We ran r2SCAN+U+rVV10 on TlFe(CO3)(SeO3) [R3] and found that its largest atomic moment is 3.99 μB, its magnetisation is 0.00 T and its lead of parallel spins over the best other order is -22 meV per magnetic atom.
When AgAsO₃ [Pnn2] is calculated with DFT (r2SCAN), the formation energy is -0.94 eV/atom.